First-principles data

According to r2SCAN, H at a vacancy trap site in W in Pm-3n (the lowest of the inequivalent W sites, H next to 4 W) has a shortest H-W distance of 1.97 Å and a distance of H from the nearest ideal W site (a vacated one) of 1.47 Å. According to r2SCAN, a hydrogen interstitial defect in W2C in P-31m (another low site, H next to 6 W and 2 C, 2.10 Å from the nearest ideal W site) has a shortest H-W distance of 2.12 Å and a shortest H-C distance of 2.42 Å.